a-InGaZnO4 (cooling rate 3 K/ps), In atom (bonded to 5 O; to 6 O without the defect; 3.98 Å from the defect) at an O vacancy holding one H (charge +1; as H on metal; the missing O was bonded to 2 Ga and 1 Zn; nearest metals Ga at 1.8 Å, Ga at 2.0 Å, Zn at 2.7 Å, Zn at 2.9 Å and Zn at 3.2 Å) by r2SCAN (remark: such values missed their lab check, which had only other elements; a learned potential made the glass) => quadrupole coupling constant C_Q of ¹¹⁵In -412 MHz, ηQ 0.23